Simulation summary

Task: estimate the r2SCAN meta-GGA result for an O vacancy with added 2 H near the interface of Al2O3 on Al0.25Ga0.75N(0001) (0.8 Å into the amorphous Al2O3 from interface 1, the Ga face, (0001), of Al0.25Ga0.75N against Al2O3) (remark: one site in one model; a nearby site is lower; a lower state of another sort isn't counted; a lower structure may be missing; not checked against measurements).
Answer: binding energy (positive if bound) relative to 2 separate atoms of interstitial H 4.8 Å into the amorphous Al2O3 (Fermi level at mid-gap of Al0.25Ga0.75N) -0.98 eV